[r²SCAN] P-site-doped InP (F-43m) with 6.1×10²⁰ Cl atoms per cm³ (3.12% of that sublattice), periodic array of neutral dopants, at the undoped r2SCAN+rVV10 lattice, site symmetry m (remark: not checked against measurements; the host is distorted throughout the cell): ratio of linear lattice strain to dopant concentration, ε/N = 1.10 Å^3, calculated change in Eg due only to the lattice strain from the dopants = -0.012 eV
[DD-PBE0 on HSE06 geometries] monoclinic HfO2 [P21/c, No. 14], In-Sn pair (In_Hf–Sn_Hf), charge 0, spin 1/2, about C1 symmetry, nucleus: Hf with 7 O at 2.04 to 2.22 Å, 2.22 Å from the atom with the most spin (remark: a lower, rearranged state exists): local spin population from Voronoi analysis = -0.012 electrons
[DD-r2SCAN] A-La2O3, Cr on the La site (Cr_La), total spin moment of 0 μB in the +3 charge state and 1 μB in the +2 charge state (remark: the host also self-traps holes; such barriers missed their lab check, and real ones can be far lower): classical hole trapping barrier from configuration-coordinate potential energy curves, defect charge +2 before capture = 0.00 eV, Marcus barrier for hole capture in charge state +2 = 0.00 eV
[r²SCAN] amorphous multicomponent oxide with In, Ga and Zn cations in a mole ratio of 1:4:1, In atom (bonded to 5 O; 3.81 Å from the defect) at interstitial H (charge -1; as a hydroxyl; nearest metals Ga at 2.4 Å, Ga at 2.5 Å, In at 2.5 Å, Ga at 3.3 Å and Ga at 3.5 Å) (remark: not checked against measurements; a learned potential made the glass; the structure isn't a minimum in HSE06; metals trap two of the electrons, and in HSE06 such forms are almost never as stable as charge +1; includes a lasting rearrangement of the glass; without the cell's charged background, about 0.2 eV higher per unit of positive charge; with the core hole its sign may differ): initial-state contribution to the In 1s binding energy shift from the average over In atoms in the defect-free film = 0.30 eV, initial-state indium 1s core-electron binding energy minus that of the same atom without the defect = 0.10 eV
[CCSD(T)//ωB97X-D3(BJ)] gas-phase dissociation ZnCl2(NHMe2) → ZnCl(NHMe2) + Cl (remark: not checked against measurements): BDE at 0 K = 4.73 eV
[r2SCAN+rVV10 on r2SCAN geometries] W(110) without adsorbates, one impact of a neutral 50 eV Ar atom, θi = 0°, aim point 0.1 Å off the centre of the largest gap between the top atoms, impact parameters 1.57 Å and 1.73 Å to two W atoms at the top, T = 0 K, at the instant of maximum force on the projectile (remark: not checked against measurements; one trajectory, not a mean): potential energy relative to the slab at rest and the projectile at infinity = 32.32 eV
[r2SCAN molecular dynamics] HCl-dosed β-Si3N4(0001) (2.7 nm⁻² HCl on 6.0 nm⁻² NH2 and 6.0 nm⁻² NH), one impact of a neutral 25 eV Ar atom, incident along the normal, on a line that passes 1.67 Å from Cl 1.9 Å above the top and 1.51 Å from H 0.5 Å above the top, slab at 0 K, depths below the host's highest atom, negative above it (remark: one trajectory, not a mean): ΔE_pot(t = 1.2 fs) = -0.01 eV, ΔE_pot(t = 7.1 fs) = 0.08 eV, ΔE_pot(t = 13 fs) = 0.66 eV, ΔE_pot(t = 19 fs) = 2.56 eV, ΔE_pot(t = 25.2 fs) = 4.09 eV, ΔE_pot(t = 31.8 fs) = 2.11 eV
[transition-state theory on r2SCAN+rVV10] a single Sn adatom on Pt(100) (remark: this method missed its lab check on barriers): hopping rate per path in the easiest direction at 25 °C = 0.0087 s⁻¹, hopping rate per path in the easiest direction at 100 °C = 7.1 s⁻¹, hopping rate per path in the easiest direction at 250 °C = 15000 s⁻¹, hopping rate per path in the easiest direction at 400 °C = 1e+06 s⁻¹
[HSE06-D3(BJ)//r2SCAN+rVV10] hydroxylated bixbyite Y2O3(111), with 3.1 bridging OH per nm², reaction OH* + MeOH → OMe* + H2O (surface group's replacement), 1.94 nm² cell (remark: not checked against measurements; the product isn't quite the equation's): E_act (adsorbed reactants → TS) = 0.42 eV, barrier height measured from the separated reactants = -0.77 eV, transition-state energy relative to the adsorbed products = 0.36 eV, maximum rise in energy from any state to a later one on the full reaction and desorption profile = 1.12 eV
[LAK with a full core hole on r2SCAN geometries] indium zinc oxide (amorphous, 5 In per 1 Zn), O atom (of a hydroxyl; neighbours Zn at 2.04 Å (which has 4 O), In at 2.25 Å (6 O), In at 2.37 Å (6 O); H at 0.969 Å; 0.97 Å from the defect) at interstitial H (charge +1; as a hydroxyl; nearest metals Zn at 2.3 Å, Zn at 2.3 Å, In at 2.5 Å, In at 2.6 Å and In at 2.7 Å), broadened by 1 eV, energy scale aligned to the experimental peak of ZnO (remark: such values missed their lab check; a learned potential made the glass): photon energy at which the O K-edge absorption cross section first reaches 0.25 Mb = 533.47 eV, normalized first moment of the O K-edge XAS spectrum over 528–548 eV = 539.06 eV, location of the 1st of 2 maxima in the O K-edge absorption cross-section = 535.7 eV, photon energy of O K-edge absorption peak 2 of 2 = 539.5 eV
[CCSD(T)//ωB97X-D3(BJ)] gas-phase dissociative electron attachment e⁻ + AsH(NEtMe)2 → As(NEtMe)2 + H⁻ (remark: not checked against measurements): 0 K thermochemical limit for the reaction = 2.18 eV
[RPBE//rev-vdW-DF2] the reaction Al(C2H5)(Cp)* → Al(C2H5)* + (Cp)* on Al/Ru-terminated RuAl(110) (remark: an adsorbate's ring lies on the surface, and has nearly left its metal): activation energy (Ea) relative to the adsorbed reactant state = 0.08 eV
[LAK on r2SCAN geometries] c-ZnS:Br (F-43m) with Br_S on 6.25% of S sites, 1.6×10²¹ cm⁻³, neutral dopants in a periodic supercell, undoped r2SCAN lattice parameters, without SOC (remark: not checked against measurements): rms electron–impurity matrix element times supercell volume at momentum transfer 1.17 Å⁻¹, 1.21 eV from the band edge = 14 eV Å³
[r2SCAN+rVV10] OH-terminated α-cristobalite SiO2(101), 4.9 single SiOH/nm², reaction O-VOCl2* + H2O → O-VCl2(OH)2* (addition across a double bond; following O-H* + VOCl3 → O-VOCl2* + HCl; the grafted V is bonded to one O of the surface), A = 1.63 nm² per surface cell: ZPE correction to the activation barrier, relative to the adsorbed state = -0.11 eV, difference in zero-point energy between the transition state and the separated reactants = 0.00 eV, change in zero-point energy on adsorption, before reaction = 0.11 eV, zero-point energy correction to the reaction energy from the separated reactants to the product = 0.09 eV
[r2SCAN+rVV10] non-crystalline InGaZnO4, reaction Zn-O + H2 → Zn-H + H-O of one molecule with one Zn-O bond, at one 2.05 Å bond picked for a low transition state, with the attacked Zn bonded to 4 O, and the leaving O to 2 Ga and 2 Zn at angles of 99°, 113° and 126° to the bond, before the molecule comes (remark: a learned potential made the glass): Bader charge on Zn at the site of attack = 1.31 e, Bader charge of the leaving oxygen = -1.29 e
[r2SCAN+rVV10//rev-vdW-DF2] reaction IrCp(CO)2* + O* → IrCp(CO)* + CO2* on Ir(111) precovered with 5.0 O per nm², in-plane cell area 1.61 nm² (remark: the same calculation in rev-vdW-DF2 missed its lab check on clean surfaces' barriers; an adsorbate's ring lies on the surface, and has nearly left its metal): activation energy relative to the separately adsorbed reactants = 1.87 eV
[DD-PBE0 on r2SCAN geometries] an extra La atom in amorphous SiO2 of low density, charge +1, mean over cells (remark: not checked against measurements; the glass is a bond-switching model; a lower path may be missing; charge or spin leaves the guest in some cells): activation barrier for moving 10 Å from the ground-state site = 3.26 eV
[HSE06 ΔSCF on r2SCAN+rVV10 geometries] clean rutile SnO2(110), F atom (in F5Mo; bonded to Mo; F-Mo 1.82 Å; one of 3 alike) of reacted MoF6 (split into F5Mo (on O and Sn) and F (on Sn)), adsorbate coverage of 0.78 per nm² (remark: its lab check passed, but had no case like this; other products may be lower; less sure, as electrons probably drifted into a level that the hole pulls down): EB(F 1s) (adsorbate-free surface E_vac = 0, calibrated to one experimental line) = 692.11 eV
[binary-encounter-Bethe (BEB) theory on G0W0 levels//ωB97X-D3(BJ)] gaseous SeCl(SMe), name: chloro(methanethiolato)selenium (remark: this method missed its lab check): peak electron-impact total ionization cross section (TICS) = 15.0 Å²
[PBEsol on HSE06 geometries] hexagonal BN, Al-B pair (Al_B–B_N), at the experimental lattice constants, -1 charge state, spin-1/2, near-Cs symmetry: total spin population on the Al atoms = 0.11 electrons, total spin population on the B atoms = 0.68 electrons, total spin population on the N atoms = 0.21 electrons
[ωB97M-V/SMD//B3LYP-D4] the second intermediate in the aqueous cleavage of the Si-N bond of Si(NH2)2(OH)-NHSiH3 (a cluster model of silicon nitride) by F⁻, 4 further explicit waters, etchant at 1 mol/L, associative path; at this point: adduct: Si–N(leaving group) Wiberg bond index = 0.35, q_IAO(central Si) = 1.80 e, IAO charge on the leaving N = -0.96 e, Wiberg bond index of the newly formed Si–F bond = 0.49
[HISS] C_O-H complex near the a-SiO2/a-InGaZnO4 interface, 4.0 angstroms inside the InGaZnO4 (amorphous) from interface 1 (remark: one site in one model; includes a wider rearrangement of the stack; an unsure charge correction; the passivant doesn't stay bonded at the defect; not checked against measurements): passivation reaction energy referenced to H2 molecules, with the Fermi level at mid-gap of amorphous InGaZnO4 (negative = exothermic) = -2.12 eV
[rev-vdW-DF2] bare Rh(111), ordered monolayer of the thiol C6H5F9S (R-SH → RS* + ½ H2, R = 1H,1H,2H,2H-perfluorohexyl), 2.68 molecules per nm², 1 per cell (remark: this kind of calculation missed its lab check; such tilts were far too large): chain tilt θt away from the perpendicular to the surface = 52 °
[DD-r2SCAN] GaP, Ir on the Ga site (Ir_Ga), μ_tot(q = 0) = 0 μB, μ_tot(q = -1) = 1 μB, q = -1 in a metastable atomic configuration (remark: the spin is unsure; a lower electronic state was found; such values missed their lab check): 0 K emission peak width (FWHM) for capture of a CBM electron by the 0 charge state = 0.11 eV, emission FWHM at 0 K for hole capture in charge state -1 = 0.14 eV
[r2SCAN on HSE06 geometries] beta-SiC, Mn on the Si site (Mn_Si), 3C polytype, charge -1, spin 2, about Cs symmetry, nucleus: Si with 4 C at 1.86 to 1.90 Å, 3.07 Å from the atom with the most spin, mean of 4 alike, the lower in isotropic coupling's size of 2 such (remark: the isotropic part lacks core polarization): ²⁹Si isotropic hyperfine coupling constant = -7.96 MHz, A_dip(²⁹Si) (A∥ = A_iso + 2A_dip) = -0.53 MHz
[HSE06 on r2SCAN geometries] gallium zinc oxide (amorphous, 5 Ga per 1 Zn), O atom (bonded to 2 Ga and 1 Zn; 3.70 Å from the defect) at interstitial H (charge +1; as a hydroxyl; nearest metals Ga at 2.4 Å, Zn at 2.5 Å, Zn at 2.5 Å, Ga at 2.6 Å and Ga at 2.8 Å) (remark: such values missed their lab check; a learned potential made the glass): ¹⁷O NMR quadrupolar coupling parameter C_Q = 5.37 MHz
[r2SCAN+rVV10] non-crystalline TiO2, one triplet O2 molecule, at one cell's bottleneck, in a ring of 4 Ti and 4 O atoms, centred 1.95 Å from the nearest atom of the undisturbed glass, closest contact O to Ti 2.26 Å (remark: a learned potential made the glass; bonds of the glass change; the search can miss sites where the gas takes an electron or reacts; the gas is partly an ion, which semilocal DFT favours; a lower path may be missing): hop distance over the barrier = 4.6 Å, largest net host-atom displacement for the hop across the barrier = 0.6 Å, ΔE‡ for that one hop from the shallower to the deeper site (coarser settings) = 0.78 eV, single-jump Ea from the more stable side (coarser settings) = 2.27 eV
[r2SCAN+rVV10] clean cubic TaN(100) in a distorted geometry, surface N atom (bonded to 5 Ta, and to Ta of the adsorbate; 0.6 Å below the adsorbate-free surface's top heavy atom) beside intact adsorbed TaCl5, adsorbate coverage of 0.65 per nm² (remark: the thin slab distorts; the surface is metastable, as it has a lower form): minimum N–Ta bond length = 2.20 Å, longest N-Ta bond distance = 2.25 Å, N–Ta bond length to the adsorbate = 2.22 Å
[HISS] alpha-Al2O3, Te on the O site (Te_O), μ_tot(q = +3) = 1 μB, μ_tot(q = +2) = 0 μB, q = +2 in a metastable atomic configuration (remark: one charge is never the lowest (negative U); this method missed its lab check): charge-state transition level (3+/2+) referenced to the VBM = 4.20 eV, charge-state transition level (3+/2+) under the CBM = 5.25 eV
[BEEF-vdW on rescaled rev-vdW-DF2 geometries] one iridium atom incorporated on the silicon sublattice in the outermost plane of the silicon-terminated (111) face of NiSi2, Ir moves off-site on relaxation (remark: the same calculation in rev-vdW-DF2 missed its lab check on pure metals): substitution energy of Ir for Si relative to bulk Ir and bulk Si = 0.48 eV, solute segregation energy (zero at the corresponding site 4.6 Å deep, negative where this site is more stable) = 0.62 eV
[PBEsol on r2SCAN+rVV10 geometries] 180° domain wall on (010) in ferroelectric orthorhombic Pca2_1 Hf0.5Zr0.5O2 with Si substituted for Hf at the wall, tetragonal pattern not reversed, polar layers in register, cations ordered plane by plane alternating along c, biaxially strained -1% across the polar axis, charge 0, defect at (0, 0, 0) of the non-polar parent's unit cell, 53 Å² of wall per defect, wall moves with O kept in its cation tetrahedron (remark: not checked against measurements; the wall slides freely from some places; an upper bound): Ea for domain-wall motion past the defect (overall, easy direction) = 0.891 eV, overall energy barrier for the domain wall to pass the defect, harder direction = 0.891 eV
[r2SCAN on r2SCAN+rVV10 geometries] amorphous La2Si2O7, one Ne atom, at one cell's bottleneck, centred 1.87 Å from the nearest atom of the undisturbed glass, closest contact Ne to O 2.37 Å (remark: not checked against measurements; a learned potential made the glass; bonds of the glass change; the gas only turns or shifts at the saddle; the top is approximate, as no saddle converged): energy barrier for permeation from the gas phase to the highest saddle point on the most favourable path through the glass = 1.52 eV